Calculated properties

Q: What does r²SCAN give for W₃N₂ in R3̄m?
A: The density is 17.06 g/cm³, the energy above competing phases is 125 meV/atom, the cohesive energy is 6.96 eV/atom and the states at Fermi level is 0.47 per eV per atom.

Q: What does r2SCAN+U give for Mg₃₀CoTiO₃₂ in P4/mmm?
A: The density is 3.74 g/cm³ and the energy above competing phases is 40 meV/atom.